formula & space group & system & functional & remark & result \\
\hline
Cu2InSb & Pmma & on the lattice of Ni2InSb & GGA-PBE & - & density of states within about 0.2 eV of the Fermi level 0.309 states/eV per atom \\
ordered Cs$_{0.2}$K$_{0.8}$ & C2/m, #12 & - & r²SCAN & without LO-TO splitting & highest zone-center phonon frequency 70 cm-1 \\
Ca$_{2}$TiFeO$_{6}$ & P4/mmm, #123 & - & GGA-PBEsol & - & density 4.298 g/cm³; mean distance to the nearest neighbour 2.017 Å; lattice constant a 3.804 Å; lattice constant c 7.470 Å; mean distance from the Ca site to its 12 nearest neighbours 2.674 Å \\
ordered SnS$_{0.5}$Te$_{0.5}$ & P4/mmm, #123 & - & GGA-PBE & - & volume 29 Å³/atom \\
PbSi4C3Ge2 & P3m1 & - & PET-OMAD-S (machine-learned potential) & doubtful: it includes the strain energy of another functional's geometry & formation energy 0.1 eV/atom \\
InN & - & +0.5% biaxial strain in the (11-20) plane & PW91 & - & lowest optical phonon at the zone centre (negative if imaginary) 79.19 cm⁻¹ \\
WTi$_{2}$VS$_{8}$ & Cmm2, #35 & +3.6% biaxial strain in the (001) plane, other dimensions held & r²SCAN & - & mean distance to the nearest neighbour 2.353 Å; shortest distance from Ti to its first shell of neighbours 2.364 Å; longest distance from Ti to its first shell of neighbours 2.615 Å \\
Co4Pt3Pd & Pmmm & - & GGA-PBEsol & - & density of states within about 0.2 eV of the Fermi level 1.130 states/eV per atom; spin polarisation near the Fermi level -64.45 %; largest spin moment on one atom 1.831 μB \\